Computed values

According to MACE-MPA-0 (machine-learned potential), ordered Cd<sub>0.75</sub>Zn<sub>0.25</sub>S<sub>0.25</sub>Te<sub>0.75</sub> (R3m, #160) (remark: without LO-TO splitting) has a highest phonon wavenumber at q = 0 (without LO–TO splitting) of 249 cm⁻¹. According to DFT-PBEsol, Ni<sub>2</sub>Ag<sub>2</sub>In<sub>5</sub>Bi (P3m1, #156) (remark: without LO-TO splitting) has a highest phonon wavenumber at q = 0 (without LO–TO splitting) of 178 cm⁻¹. At the DFT-PBEsol level, Ca<sub>4</sub>Pd<sub>2</sub>N (I4/mmm, #139) (remark: without LO-TO splitting) shows a highest phonon wavenumber at q = 0 (without LO–TO splitting) of 408 cm⁻¹. According to PET-OMAD-S (machine-learned potential), ScPd<sub>2</sub>In<sub>2</sub> (P-3m1, #164) (remark: without LO-TO splitting) has a highest phonon wavenumber at q = 0 (without LO–TO splitting) of 223 cm⁻¹. According to CHGNet 0.3.0 (machine-learned potential), SrFe2ZrO6 (Pmn21) (remark: not the ground state; without LO-TO splitting) has a highest phonon wavenumber at q = 0 (without LO–TO splitting) of 591 cm⁻¹. At the DFT-PBEsol level, Rb<sub>2</sub>GeClBr<sub>3</sub> (Immm, #71) (remark: without LO-TO splitting) shows a highest phonon wavenumber at q = 0 (without LO–TO splitting) of 127 cm⁻¹. At the PET-OMat-S (machine-learned potential) level, BiAlTe3 (P21/m) (remark: without LO-TO splitting) shows a highest phonon wavenumber at q = 0 (without LO–TO splitting) of 369 cm⁻¹. At the PET-OMat-S (machine-learned potential) level, SrAu<sub>2</sub>Zn<sub>2</sub> (P4/nmm, #129) (remark: without LO-TO splitting) shows a highest phonon wavenumber at q = 0 (without LO–TO splitting) of 167 cm⁻¹. According to MEAM (force field), Fe<sub>7</sub>Co (I4/mmm, #139) (remark: without LO-TO splitting) has a highest phonon wavenumber at q = 0 (without LO–TO splitting) of 293 cm⁻¹. At the DFT-PBEsol level, Y<sub>2</sub>Ta<sub>2</sub>C<sub>3</sub> (C2/m, #12) (remark: without LO-TO splitting) shows a highest phonon wavenumber at q = 0 (without LO–TO splitting) of 666 cm⁻¹. According to DFT-PBEsol, Ni2B (Fm-3m) (remark: without LO-TO splitting) has a highest phonon wavenumber at q = 0 (without LO–TO splitting) of 526 cm⁻¹. At the PET-OMat-S (machine-learned potential) level, Mg<sub>2</sub>YPd (Cmcm, #63) (remark: without LO-TO splitting) shows a highest phonon wavenumber at q = 0 (without LO–TO splitting) of 248 cm⁻¹. At the N12 level, CaMg<sub>2</sub>S<sub>3</sub> (P-3m1, #164) (remark: without LO-TO splitting) shows a highest phonon wavenumber at q = 0 (without LO–TO splitting) of 365 cm⁻¹. At the DFT-r2SCAN level, WMnFeAl (F-43m, #216) (remark: without LO-TO splitting) shows a highest phonon wavenumber at q = 0 (without LO–TO splitting) of 364 cm⁻¹. At the MACE-MPA-0 (machine-learned potential) level, RhNi2Al3 (P4/mmm) (remark: without LO-TO splitting) shows a highest phonon wavenumber at q = 0 (without LO–TO splitting) of 345 cm⁻¹. At the PET-MAD-S 1.6 (machine-learned potential) level, Ag2Sn3Se8 (C2/m) (remark: without LO-TO splitting) shows a highest phonon wavenumber at q = 0 (without LO–TO splitting) of 233 cm⁻¹.